Task: estimate the PBEsol result for TaW₂B₄ (Immm).
Answer: bulk modulus 345 GPa

Q: What does r2SCAN give for the (101) face of TiNb₂Si₂ (P4/mbm) (9.2 Å thick film)?
A: The work function is 3.79 eV.

Q: What does r²SCAN-L give for L21 DyAg₂In?
A: The density of states within about 0.4 eV of the Fermi level is 1.397 states/eV per atom, the spin polarisation near the Fermi level is -70.99 % and the largest spin moment on one atom is 4.498 μB.

Task: estimate the PBEsol result for a neutral Zr vacancy in Zr2Sn (I4/mcm) (24-atom cell, Zr-rich).
Answer: formation energy 3.13 eV

Task: estimate the r2SCAN result for a neutral Co antisite on the Pd site (CoPd) in Co₃Pd (P4/mmm) (supercell of 32 atoms).
Answer: density of states within about 0.4 eV of the Fermi level 0.802 states/eV per atom, spin polarisation near the Fermi level -66.35 %, net spin moment of the cell 50.04 μB and largest spin moment on one atom 2.083 μB

Q: What does HSE06 give for the (001) face of Pt₂Cu (Cmcm) (5.8 Å thick film)?
A: The density of states within about 0.2 eV of the Fermi level is 0.561 states/eV per atom.

Q: What does PBEsol give for the (001) surface of In2O3 (C2/m) (13.2 Å film)?
A: The surface energy is 0.87 J/m².

Task: estimate the HISS result for the (101̄0) face of Fe₅Sn (P3̄m1) (14.2 Å thick film).
Answer: work function 3.50 eV

Q: What does WC give for the (110) surface of LaYAgZn (P4mm) (7.7 Å film) (remark: doubtful: it includes the strain energy of another functional's geometry)?
A: The surface energy is 1.20 J/m².

Q: What does HSE06 give for the (010) face of In₃Al₂PSb₄ (Cm) (6.6 Å thick film)?
A: The theoretical band gap is 0.77 eV.

Task: estimate the r2SCAN result for the (101̄0) face of Ti₃Ni₃Ge₂Si (P6̄2m) (21.3 Å thick film).
Answer: mean distance to the nearest neighbour 2.433 Å, distance between the film's outermost nuclei 20.13 Å and shortest distance between two atoms 2.325 Å

Q: What does r2SCAN give for the (110) face of Cs₄CrTe₄ (I4̄2m) (5.3 Å thick film)?
A: The net magnetic moment is 0.22 μB per atom.

Task: estimate the HISS result for Zr₅Ru₄Ni (P4/mmm).
Answer: theoretical band gap 0.00 eV

Q: What does HSE06 give for La₂HfO₅ (Cmcm)?
A: The theoretical widest gap near the Fermi level is 5.099 eV and the theoretical gap between filled and empty levels is 5.099 eV.

Task: estimate the r²SCAN+rVV10 result for the (001) face of FeCo₃Ge (Cmcm) (7.9 Å thick film).
Answer: work function 4.78 eV

Q: What does HSEsol give for the (112̄0) face of Mn₂IrN (P6̄m2) (9.2 Å thick film) (remark: doubtful: this k-mesh is coarse for a metal)?
A: The work function is 4.22 eV.

Q: What does HSE06 give for SnGeO₄ (C2/m)?
A: The formation energy is -1.58 eV per atom.

Q: What does MS-B86bl give for a Zr dopant on a Ta site (ZrTa) (next to 12 Co and 4 Ta) in Ta₃NbCo₈ (P4̄m2) (1 out of 6) (remark: doubtful: it includes the strain energy of another functional's geometry)?
A: The substitution energy is -0.28 eV.

Task: estimate the LDA result for the (001) face of Sr₃Si₂As₄ (C2/c) (12.4 Å thick film) (remark: doubtful: it includes the strain energy of another functional's geometry).
Answer: surface energy 0.57 J/m²

Task: estimate the PBEsol result for the (010) face of ScBiSe₃ (P2₁/m) (7.9 Å thick film).
Answer: electron affinity 4.40 eV

Task: estimate the r²SCAN+rVV10 result for NbPtSi (Pnma).
Answer: density of states within about 0.4 eV of the Fermi level 0.524 states/eV per atom

Task: estimate the optB88-vdW result for an Au dopant on a Sc site (AuSc) in wolframite-type scandium orthotantalate (1 out of 4).
Answer: net spin moment of the cell 1.991 μB and largest spin moment on one atom 0.839 μB

Q: What does PET-OMAD-S (machine-learned potential) give for the (11-20) surface of RbK5P2 (P3m1) (11.3 Å film)?
A: The surface energy is 0.22 J/m².

Q: What does r2SCAN give for the (100) surface of BaIrPtGa2 (P4/nmm) (10.9 Å film)?
A: The density of states within about 0.2 eV of the Fermi level is 0.449 states/eV per atom.

Task: estimate the PBEsol+DMFT result for L21 MnCo₂Ge.
Answer: largest lasting moment of a d shell in the paramagnet 3.403 μB and largest instantaneous moment of a d shell 3.582 μB

Q: What does MS2 give for strontium metavanadate (SrV₂O₆) (C2/m)?
A: The hole mass (harmonic mean over directions) is 1.679 m_e.

Q: What does PBEsol give for the (110) surface of V4CrMn3 (P4/mmm) (6.0 Å film) (remark: doubtful)?
A: The net magnetic moment is 0.23 μB per atom.

Task: estimate the r2SCAN result for Au₂Ag₃ (C2/m).
Answer: theoretical band gap 0.00 eV

Task: estimate the PBEsol result for PtNi2Si4 (R-3m).
Answer: bulk modulus 180 GPa

Task: estimate the PBEsol result for ZnSi34C35 (R3) (remark: doubtful: the moment doesn't fit the electron count, so bands are partly filled on this k-mesh).
Answer: largest spin moment on one atom 0.068 μB

Q: What does mBEEF give for a Ca dopant on a Sr site (CaSr) (site 2 of 2) in BaSr₂Cu (R3m) (1 out of 14) (remark: doubtful: it includes the strain energy of another functional's geometry)?
A: The substitution energy is 0.06 eV.

Task: estimate the HSE06 result for a P dopant on a Sb site (PSb) in YCd₂SbO₆ (R3) (1 out of 4).
Answer: substitution energy -0.50 eV